Computed values

Al5 Cu4 Fe1 (C2/m), (010)-oriented surface, film thickness 4.0 Å; PBEsol; average distance from each atom to its closest neighbor: 2.455 Å; extent of the slab's atomic coordinates along the surface normal: 2.287 Å; shortest interatomic distance: 2.415 Å
Cd1 Mg1 O4 Zn2 (Amm2), (010)-oriented surface, film thickness 4.0 Å; PBE; average distance from each atom to its closest neighbor: 1.966 Å; extent of the slab's atomic coordinates along the surface normal: 2.844 Å; shortest interatomic distance: 1.936 Å
hcp Zn, (0001)-oriented surface, film thickness 12.4 Å; PBE; average distance from each atom to its closest neighbor: 2.633 Å; extent of the slab's atomic coordinates along the surface normal: 10.17 Å; shortest interatomic distance: 2.633 Å
Br1 I1 Pb1 (R3m), ultrathin sheet, 3-layer stack; rev-vdW-DF2; average distance from each atom to its closest neighbor: 3.124 Å; thickness t measured between outermost atomic centres: 17.01 Å; average interlayer spacing: 6.719 Å